gallium zinc oxide (amorphous, 2 Ga per 1 Zn), O atom (bonded to 2 Ga and 1 Zn at 1.83 to 1.94 Å) (the higher in coupling of 2 such), defect-free, quenched sample 4 by LAK on r2SCAN geometries (remark: such values missed their lab check; a learned potential made the glass) → C_Q(¹⁷O) 5.37 MHz
vitreous Ta3N5, reaction Ta-N + CH3OH → Ta-OCH3 + H-N of one molecule with one Ta-N bond, at one 2.2 Å bond picked as typical, with the attacked Ta bonded to 6 N, and the leaving N to 4 Ta at angles of 97°, 112° and 122° to the bond by r2SCAN+rVV10 (remark: this method missed its lab check on reaction energies; a learned potential made the glass; other bonds change too; the search is unsure in glasses with a metal; the molecule splits at another bond first) → ΔG_r (T = 25 °C, p_i = 1 bar for every gas) 4.56 eV, ΔG_r (T = 400 °C, p_i = 1 bar for every gas) 5.36 eV, ΔG_r (T = 900 °C, p_i = 1 bar for every gas) 6.39 eV